First-principles data

AuCs$_2$H$_2$ in P4/mnc, (112)-oriented surface by r2SCAN+rVV10 => surface energy per unit area 0.24 J/m^2
half-Heusler NiSbSc, (100)-oriented surface, NSP calculation by r2SCAN+rVV10 (remark: may be polar) => surface energy per unit area 1.79 J/m^2
In$_2$ScSe$_6$Tl$_3$ in C2/m, (001)-oriented surface by r2SCAN+rVV10 (remark: may be polar) => surface energy per unit area 0.66 J/m^2
ordered Cd$_{0.5}$Zn$_{0.5}$S in I$\bar{4}$2d, (100)-oriented surface by r2SCAN+rVV10 => surface energy per unit area 0.82 J/m^2
α-bismuth oxide, (21$\bar{3}$)-oriented surface by DFT (r2SCAN) => surface energy per unit area 0.42 J/m^2
B$_6$V$_5$ in I4$_1$/amd, (116)-oriented surface by DFT (r2SCAN) => surface energy per unit area 3.21 J/m^2
Ge$_2$O$_6$Ti in Pbcn, (010)-oriented surface by DFT (r2SCAN) => surface energy per unit area 1.28 J/m^2
N$_3$PdW$_2$ in P$\bar{6}$m2, (20$\bar{2}$1)-oriented surface by DFT (r2SCAN) => surface energy per unit area 2.38 J/m^2
As$_4$CdGa$_2$Si in I$\bar{4}$2m, (102)-oriented surface by r2SCAN+rVV10 => surface energy per unit area 0.80 J/m^2
Sc$_5$Se$_4$Te$_4$ in P$\bar{1}$, (001)-oriented surface by DFT (r2SCAN) => surface energy per unit area 0.18 J/m^2
Au$_2$ReTa$_2$ in I4/mmm, (110)-oriented surface by r2SCAN+rVV10 => surface energy per unit area 2.15 J/m^2
InSn4Bi in C2/m, (10-1) surface by RPBE (remark: perhaps lowered by a distortion) => surface energy per unit area 0.15 J/m^2
Ag2GaO3 in C2/m, (110) surface by DFT (r2SCAN) (remark: may be polar) => surface energy per unit area 0.82 J/m^2
CsTaTeO6 in Imma, (011) surface by DFT (r2SCAN) (remark: may be polar) => surface energy per unit area 1.49 J/m^2
Co$_5$Ga$_6$Mn in Immm, (001)-oriented surface by DFT (r2SCAN) => surface energy per unit area 1.40 J/m^2
NiRh$_2$Ti in P4/mmm, (101)-oriented surface by DFT (r2SCAN) => surface energy per unit area 2.51 J/m^2
ClPSSeZn$_4$ in Pc, (110)-oriented surface by DFT (r2SCAN) => surface energy per unit area 0.36 J/m^2
AgI in P4/nmm, (001) surface by r2SCAN+rVV10 => surface energy per unit area 0.13 J/m^2
cuprous oxide (Cu$_2$O) in C2/m, (100)-oriented surface by r2SCAN+U+rVV10 => surface energy per unit area 0.81 J/m^2
As$_2$C$_5$Zr$_6$ in R$\bar{3}$m, (0001)-oriented surface by DFT (r2SCAN) => surface energy per unit area 0.07 J/m^2
Ni2Pt9CuZn3Al in P4/mmm, (201) surface by DFT (r2SCAN) => surface energy per unit area 1.84 J/m^2
Cd$_3$Cs$_2$S$_4$ in Ccce, (010)-oriented surface by r2SCAN+rVV10 => surface energy per unit area 0.36 J/m^2
As$_3$B$_4$S$_4$ in P312, (10$\bar{1}$3)-oriented surface by r2SCAN+rVV10 (remark: may be polar) => surface energy per unit area 0.70 J/m^2
rutile magnesium fluoride in P4$_2$/mnm, (110)-oriented surface by DFT (r2SCAN) => surface energy per unit area 0.78 J/m^2
Ba$_{24}$I$_{29}$LiSb$_6$ in P1, (001)-oriented surface by DFT (r2SCAN) => surface energy per unit area 0.13 J/m^2
AcGe$_3$Os in Pm$\bar{3}$n, (210)-oriented surface by DFT (r2SCAN) (remark: perhaps lowered by a distortion) => surface energy per unit area 0.97 J/m^2
Ag16PdTa14WO48 in R-3, (10-14) surface by DFT (r2SCAN) => surface energy per unit area 1.15 J/m^2
AsHf$_2$IrPdSn in R3m, (01$\bar{1}$5)-oriented surface by DFT (r2SCAN) (remark: may be polar) => surface energy per unit area 1.89 J/m^2
CoGa$_5$Tm in P4/mmm, (101)-oriented surface, NSP calculation by DFT (r2SCAN) => surface energy per unit area 1.40 J/m^2
In$_{14}$N$_{16}$W in Pmn2$_1$, (120)-oriented surface by DFT (r2SCAN) => surface energy per unit area 1.31 J/m^2
Al$_4$Ca$_4$PrTb$_3$Te$_{16}$ in P1, (10$\bar{1}$)-oriented surface by r2SCAN+rVV10 => surface energy per unit area 0.54 J/m^2
AgGaHgSe$_4$Zn in I$\bar{4}$, (110)-oriented surface by r2SCAN+rVV10 => surface energy per unit area 0.45 J/m^2